| Compound | Symmetry | Case | Method | Remark | Result |
|---|---|---|---|---|---|
| TiWO4 | Cmmm | - | DFT-r2SCAN | - | mean density of states in a window of roughly ±0.2 eV centred on E_F 0.610 states/eV per atom |
| TaWS2Se2 | P3m1 | (0001)-plane biaxial strain: +0.75% | DFT-r2SCAN | doubtful: the average over energy may be far from the value at the Fermi level itself, and can even change the other way | mean density of states in a window of roughly ±0.2 eV centred on E_F 0.422 states/eV per atom |
| CaMn2Pb2 | I4/mmm | - | vdW-DF2 | not the ground state | mean density of states in a window of roughly ±0.2 eV centred on E_F 0.823 states/eV per atom; spin polarization near E_F -36.60 %; maximum local spin moment 3.857 μB |
| K2Cd3Ga3 | R3m | - | PBE+D3 | - | mean density of states in a window of roughly ±0.2 eV centred on E_F 0.374 states/eV per atom |
| Ni4AgCuSn2 | R-3m | - | AM05 | - | mean density of states in a window of roughly ±0.2 eV centred on E_F 0.523 states/eV per atom |
| CoPtSi2 | Pmc2_1 | shear strain of +1.12% between the [100] and [010] directions | DFT-PBEsol | - | mean density of states in a window of roughly ±0.2 eV centred on E_F 0.230 states/eV per atom; total energy per atom referenced to zero strain 0.648 meV atom⁻¹; shear stress τ 1.415 GPa |
| FeMnCdPb | P4mm | - | SCAN | - | mean density of states in a window of roughly ±0.2 eV centred on E_F 0.481 states/eV per atom; mean Fermi velocity ⟨v_F⟩ 4.367 10⁵ m/s; spin polarization near E_F -36.09 %; maximum local spin moment 3.982 μB |
| Ni3CuAl4 | R-3m | (0001)-plane biaxial strain: -1% | DFT-PBEsol | - | mean density of states in a window of roughly ±0.2 eV centred on E_F 0.331 states/eV per atom; total energy per atom referenced to zero strain 2.844 meV atom⁻¹; mean in-plane stress σ_∥ (positive = tensile) -3.885 GPa |
| MgGeO3 | R3m | - | rev-vdW-DF2 | doubtful | mean density of states in a window of roughly ±0.2 eV centred on E_F 0.098 states/eV per atom |
| AuInSe2 | P3m1 | - | LAK | - | mean density of states in a window of roughly ±0.2 eV centred on E_F 0.158 states/eV per atom; mean Fermi velocity ⟨v_F⟩ 3.926 10⁵ m/s |
| A15 Nb3Pb | Pm-3n | - | DFT-PBEsol | doubtful: the average over energy may be far from the value at the Fermi level itself, and can even change the other way | mean density of states in a window of roughly ±0.2 eV centred on E_F 1.406 states/eV per atom |
| FePtO3 | Cmcm | at a pressure of 4 GPa | DFT-r2SCAN | - | mean density of states in a window of roughly ±0.2 eV centred on E_F 0.514 states/eV per atom; spin polarization near E_F -99.86 %; maximum local spin moment 3.806 μB |
| In2GaAlSe6 | R3 | -1.5% uniaxial strain along [11-20] | DFT-r2SCAN | doubtful: the k-mesh, or the interpolation on it, may be too coarse | mean density of states in a window of roughly ±0.2 eV centred on E_F 0.008 states/eV per atom |
| CaGe2 | Cmmm | - | revTPSS | - | mean density of states in a window of roughly ±0.2 eV centred on E_F 0.397 states/eV per atom; relative energy vs. the R-3m polymorph 87.31 meV atom⁻¹ |
| IrAgCdSn | P2_1 | (100)-plane biaxial strain: +1.6% | DFT-PBE | - | mean density of states in a window of roughly ±0.2 eV centred on E_F 0.243 states/eV per atom; total energy per atom referenced to zero strain 3.412 meV atom⁻¹; mean in-plane stress σ_∥ (positive = tensile) 1.840 GPa |
| Re3Mn3In2C2 | P4mm | +0.5% biaxial strain in the (110) plane | DFT-PBEsol | not the ground state | mean density of states in a window of roughly ±0.2 eV centred on E_F 0.938 states/eV per atom; spin polarization near E_F 0.25 %; maximum local spin moment 2.024 μB; total energy per atom referenced to zero strain 0.479 meV atom⁻¹; mean in-plane stress σ_∥ (positive = tensile) 1.141 GPa |
| SrSnBi2 | I4/mmm | ε_[110] = +1.6%, uniaxial | BLYP | doubtful: it relaxed to a cell whose proportions differ from the given one's by over 8% | mean density of states in a window of roughly ±0.2 eV centred on E_F 0.439 states/eV per atom; total energy per atom referenced to zero strain 0.761 meV atom⁻¹; axial stress under uniaxial loading (tensile positive) 0.428 GPa |
| Ta3B2Si | P-3m1 | - | DFT-PBE | - | mean density of states in a window of roughly ±0.2 eV centred on E_F 0.380 states/eV per atom |
| WReSe4 | P-6m2 | - | DFT-r2SCAN | - | mean density of states in a window of roughly ±0.2 eV centred on E_F 0.558 states/eV per atom |
| MoP | Fm-3m | - | TPSS | - | mean density of states in a window of roughly ±0.2 eV centred on E_F 1.218 states/eV per atom |
| ScTaNO | P-6m2 | at the lattice parameters of ScTaCO | DFT-PBEsol | - | mean density of states in a window of roughly ±0.2 eV centred on E_F 0.659 states/eV per atom |
| CsCl-type ScAl | - | at the lattice parameters of ScPt | DFT-PBE | - | mean density of states in a window of roughly ±0.2 eV centred on E_F 0.373 states/eV per atom; isotropic shear modulus μ (Hill approximation) 51.28 GPa; Hill Young's modulus E_H 131.4 GPa; elastic stiffness c11 120.0 GPa; elastic stiffness c12 90.03 GPa; elastic stiffness c44 109.2 GPa |
| HfRhSi | P-62m | at the lattice parameters of HfRhGe | DFT-r2SCAN | - | mean density of states in a window of roughly ±0.2 eV centred on E_F 0.572 states/eV per atom |
| gamma′-AlCo3 | - | - | DFT-PBEsol | - | mean density of states in a window of roughly ±0.2 eV centred on E_F 1.612 states/eV per atom; mean Fermi velocity ⟨v_F⟩ 1.520 10⁵ m/s; spin polarization near E_F -83.36 %; maximum local spin moment 1.320 μB |